monoclinic HfO2 (space group P21/c), Ba on Hf's site next to interstitial F
functional: HSE06 hybrid DFT
remark: Ba_Hf–F_i can rearrange into a lower defect; the host may rearrange around Ba_Hf(0); F_i can rearrange into a lower defect
pairing energy (> 0 is attractive) for Ba_{Hf}^0 + F_{i}^- -> (Ba_{Hf}-F_{i})^-: 1.82 eV

4H-SiC (space group P63mc), N on C's site next to interstitial O
functional: r2SCAN meta-GGA
pairing energy (> 0 is attractive) for N_{C}^+ + O_{i}^0 -> (N_{C}-O_{i})^+: 0.38 eV
pairing energy (> 0 is attractive) for N_{C}^+ + O_{i}^2- -> (N_{C}-O_{i})^-: 1.58 eV

baddeleyite (zirconium(IV) oxide), (Y_{Zr}–C_{O}) defect complex
functional: HSE06 hybrid DFT
remark: C_O–Y_Zr(+5) may not be converged; C_O(+6) may not be converged; the host may rearrange around Y_Zr(+1)
pairing energy (> 0 is attractive) for Fermi level at the host's own trapped hole's level: 0.98 eV

α-aluminum(III) oxide, (Zn_{Al}–Ga_{Al}) defect complex
functional: HSE06 hybrid DFT
pairing energy (> 0 is attractive) for Fermi energy at the valence band edge: -0.12 eV
pairing energy (> 0 is attractive) for Fermi energy at mid-gap: 0.01 eV
pairing energy (> 0 is attractive) for neutral pair from neutral constituents: 0.01 eV

low quartz (silicon(IV) oxide), (Sn_{Si}–Ga_{Si}) defect complex
functional: HSE06 hybrid DFT
remark: some electrons of Ga_Si–Sn_Si(-2) may be the host's own
pairing energy (> 0 is attractive) for Ga_{Si}^- + Sn_{Si}^- -> (Ga_{Si}-Sn_{Si})^2-: -1.02 eV

β-gallium sesquioxide, (O_{i}–Al_{Ga}) defect complex
functional: PBE0
pairing energy (> 0 is attractive) for Al_{Ga}^0 + O_{i}^+ -> (Al_{Ga}-O_{i})^+: 0.12 eV
pairing energy (> 0 is attractive) for Al_{Ga}^0 + O_{i}^0 -> (Al_{Ga}-O_{i})^0: 0.12 eV
pairing energy (> 0 is attractive) for Al_{Ga}^0 + O_{i}^2- -> (Al_{Ga}-O_{i})^2-: 0.19 eV